Crystal	Case	Method	Remark	Result
Mo deposition on an Mo(110) substrate by thermal ALD with sequential exposures to MoF5 and then Zn(C2H5)2	doses: 10 Pa for 2 s then 100 Pa for 10 s, with 5 s purges	a mean-field microkinetic model on r²SCAN+rVV10//rev-vdW-DF2 (worse than guessing on published processes)	this model missed its lab check; no growth of Mo, with solid C favoured; that may be false, as this functional puts deposition too far uphill	net Mo atom uptake per ALD cycle at 100 °C 0.021 atoms/nm²; net Mo atom uptake per ALD cycle at 300 °C 0.00 atoms/nm²; net Mo atom uptake per ALD cycle at 400 °C 0.00 atoms/nm²
thermal ALD of Mo3Si on Si-terminated Mo3Si(110) using MoCl5 and then Si2H6	doses: 10 Pa for 2 s then 100 Pa for 10 s, with 5 s purges	a mean-field microkinetic model on r²SCAN+rVV10//rev-vdW-DF2 (worse than guessing on published processes)	this model missed its lab check; some by-products' volatility is assumed; no growth of Mo3Si; that may be false, as this functional puts deposition too far uphill; the amount may depend on the film's assumed reach	net Mo atom uptake per ALD cycle at 100 °C 0.00 atoms/nm²; net Si atom uptake per ALD cycle at 100 °C 0.00 atoms/nm²; net Mo atom uptake per ALD cycle at 200 °C 0.00 atoms/nm²; net Si atom uptake per ALD cycle at 200 °C 0.00 atoms/nm²
thermal ALD of MoSi2 on Si-terminated tetragonal MoSi2(112) from MoOCl4, then SiH2I2	doses: 10 Pa for 2 s then 100 Pa for 10 s, with 5 s purges	a mean-field microkinetic model on optB88-vdW//rev-vdW-DF2 (worse than guessing on published processes)	this model missed its lab check; some by-products' volatility is assumed; saturation is unsure, as dense layers rebuild the surface; no growth of MoSi2, with solid SiO2 favoured; that may be false, as this functional puts deposition too far uphill; not yet steady	net Mo atom uptake per ALD cycle at 200 °C -0.0094 atoms/nm²; net Si atom uptake per ALD cycle at 200 °C 0.0095 atoms/nm²; net Mo atom uptake per ALD cycle at 300 °C 0.013 atoms/nm²; net Si atom uptake per ALD cycle at 300 °C 0.065 atoms/nm²